ZrMn₂O₆ (No. 162) | r2SCAN+rVV10 (remark: not the ground state) | formation energy -2.66 eV/atom
Ti₃C₂Sn MAX phase (No. 194) | r2SCAN+SOC | formation energy -0.94 eV/atom
Sn₃Si₂ (No. 166) | optB88-vdW | formation energy 0.14 eV/atom
Hf₂AlC (No. 166) | OFR2 | formation energy -0.76 eV/atom
Ir₂PtNi (No. 119) | RPA@r2SCAN | formation energy 0.00 eV/atom
Sc₄Ni₃PtSb₄ (No. 215) | PBEsol | formation energy -1.00 eV/atom
Mg₂InGa (No. 123) | rVV10 | formation energy -0.09 eV/atom
Ta2Nb3W (Cm) | PET-MAD-S 1.6 (machine-learned potential) | formation energy -0.01 eV/atom
WAlSe₄ (No. 65) | SOGGA | formation energy -0.26 eV/atom
Fe3Ag3O4 (R-3m) | r2SCAN (remark: not the ground state) | formation energy -0.34 eV/atom
LiZn2GaAl (I-4m2) | vdW-DF-C09 | formation energy 0.00 eV/atom
Zr4Al (I4/m) | HSE06 | formation energy -0.16 eV/atom
AlInS₂ (No. 166) | r2SCAN | formation energy -0.88 eV/atom
MnRhPtSn (No. 216) | r2SCAN-L | formation energy -0.41 eV/atom
CdSrBiAsO₆ (No. 146) | PBEsol | formation energy -1.59 eV/atom
SrIn2O4 (Cmcm) | PBEsol | formation energy -2.01 eV/atom
BeMgSnSiP₄ (No. 82) | PET-MAD-S 1.6 (machine-learned potential) | formation energy -0.35 eV/atom
Ag₂CdSnTe₃Se (No. 8) | r2SCAN | formation energy -0.30 eV/atom
Hf₃PtS₃Se₅ (No. 156) | vdW-DF2 | formation energy -1.21 eV/atom
InSbS₃ (No. 62) | MACE-MPA-0 (machine-learned potential) | formation energy -0.42 eV/atom
Rh₂Zn₄GeSi (No. 187) | HSE06 | formation energy -0.48 eV/atom
Zr₂Ti₂PbP (No. 107) | r2SCAN | formation energy -0.73 eV/atom
Li₄Br₂IClF₄ (No. 38) | r2SCAN | formation energy -1.97 eV/atom
Cr₂WNi₉ (No. 164) | r2SCAN | formation energy 0.01 eV/atom
Cr₂MoRu (No. 166) | MACE-MPA-0 (machine-learned potential) | formation energy 0.16 eV/atom
Ba3Pb2SnS6 (C2) | r2SCAN | formation energy -1.51 eV/atom
FrRbNa2OBr2 (I4mm) | PBEsol | formation energy -1.51 eV/atom
BeCd₂Zn₃Te₆ (No. 156) | HSE06 | formation energy -0.55 eV/atom
Li2ZnSiTe4 (I-42m) | PBEsol | formation energy -0.46 eV/atom
CuCd2GaTe4 (I-42m) | SevenNet-0 (machine-learned potential) | formation energy -0.38 eV/atom
Mo₄C₃Si (No. 25) | TPSS | formation energy -0.01 eV/atom
Ca₄SSe₃ (No. 65) | PBEsol+D3(BJ) (remark: doubtful: it includes the strain energy of another functional's geometry) | formation energy -2.15 eV/atom